| Compound | Case | Functional | Remark | Energy change on moving the defect from bulk TiSi2 to the boundary (negative if energetically favourable) [eV] |
|---|---|---|---|---|
| diffusion of the pair of substitutional P and a vacancy on Si sites along the (131) twin boundary in C54 TiSi2 | with a the shortest axis and c the longest | DFT-r2SCAN | not checked against measurements | -1.41 |